Calculated properties

formula	case	functional	remark	result
diffusive transport of niobium along the Rh(111)/TiN(111) coincidence interface (TiN terminated by Ti)	periodic interface cell with 16:13 surface cells, 13.9° between the lattices, TiN strain -0.4% × -0.4%	RPBE	the same calculation in r2SCAN missed its lab check; an idealized interface	relative stability of substitutional Nb (energy above the lowest-energy Nb state there) 0.00 eV
Nb interface diffusion at the Ru(0001) ∥ TiN(111) CSL interface (Ti termination)	periodic interface cell with 16:13 surface cells, 13.9° between the lattices, TiN strain 0.3% × 0.3%	RPBE	the same calculation in r2SCAN missed its lab check; an idealized interface	relative stability of substitutional Nb (energy above the lowest-energy Nb state there) 0.00 eV; substitutional niobium–ruthenium vacancy pair energy relative to the most stable niobium state there 1.50 eV